{"formula": "palladium(II) hexafluoropalladate(IV)", "sg": "R-3c", "case": "under +5.4% shear between [1-100] and [11-20]", "xc": "PBEsol+DMFT", "largest lasting moment of a d shell in the paramagnet [μB]": 0.585, "largest instantaneous moment of a d shell [μB]": 1.236, "mass enhancement of the quasiparticles": 2.280}